Crystal  Space group  System  Functional  Remark  Result
PbPSe₃  No. 14  S_Se defect (site 1 of 3), 1/24 substitution  WC  doubtful: it includes the strain energy of another functional's geometry  substitutional energy -0.24 eV
SrN₂(1 1 0) surface  No. 139  13.6 Å thick film  DFT (PBE)  -  average nearest-neighbor distance 1.677 Å; geometric slab thickness excluding atomic radii 10.92 Å; minimum atomic pair distance r_min 1.239 Å
AgCu(11-20) surface  No. 166  5.5 Å thick film  WC  -  density of states N(E) averaged over approximately E_F ± 0.2 eV 0.388 states/eV per atom
Pd₂As  No. 157  neutral V_As defect (site 2 of 2), As-rich environment, 27 atoms per supercell  r2SCAN meta-GGA  -  E_form 0.58 eV